Computed values

- molybdenum disilicide (No. 139), unsupported 1.19-nm-thick nanosheet with (101) faces, made, 12 atomic planes, both surfaces ending in Si 0.99 Å above the adjacent Mo plane as cut, ordered N overlayer adsorbed on the upper surface at a coverage of 7.4 atoms nm⁻²: r2SCAN (remark: this method missed its lab check on elements' work functions; partly reconstructed from the ideal cut) average work function of the top and bottom surfaces 4.97 eV
- initially bare Ru(10-10), after adsorbing 4.4 S per nm², 0.92 nm² cell: RPBE//r2SCAN+rVV10 (remark: r2SCAN+rVV10 missed its lab check on level shifts; r2SCAN+rVV10's magnetism here may be an artefact) electron work function 4.63 eV, shift in work function (ΔΦ) caused by the surface modification 0.06 eV